At the r2SCAN+SOC level, neutral rhodium on the hafnium site in Hf₂RhAl₃ [R-3m] (24-atom cell, chemical potentials of the pure elements) shows a ΔE_f of -0.14 eV.
According to r2SCAN+D3(BJ), the (10-10) Mg₃Y₂Au₄ surface [P-3m1] (film thickness 8.2 Å) (remark: doubtful: the cells may differ in a second way, such as a distortion that only some of them made, so their differences needn't come from the stated change) has a density of electronic states g(E) within roughly 0.2 eV on either side of the Fermi level of 0.533 states/eV per atom.
At the r2SCAN level, GaAl₂PSb₂ [P1] shows an a of 4.194 Å, a cell length b of 7.276 Å and a cell parameter along the c axis of 11.08 Å.
At the r2SCAN+rVV10 level, Mn substituting for Ir in IrB [Cmcm] (1 in 16) shows a substitution energy of 1.07 eV.